Simulation summary

Ca2Zn4AlGe3 in P-4m2, neutral germanium-on-aluminum antisite, 40-atom cell / hybrid DFT (HSE06) / near-Fermi-level density of states (DOS, window half-width ≈ 0.4 eV) 0.152 states/eV per atom